Computed values

MnNiP [P-62m], under biaxial strain of +1.6% in the (0001) plane by PBE → volume 11.6 Å³/atom